trigonal Mg2CdZn3O6 [P3m1, no. 156] | LDA | hole mass (harmonic mean over directions): 1.077 m_e